First-principles data

Zn2Ti4ON (space group Amm2), 1 + 1 superlattice
functional: r2SCAN
average distance between O and its 6 nearest neighbours: 2.109 Å